formula; space group; method; remark; energy of mixing from Sr4PBr5 and Ba4PBr5 in the C2/m structure [meV/atom]
Sr3BaPBr5; Imm2; HSE; doubtful: the cell and its end members may not have kept one structure; 3.841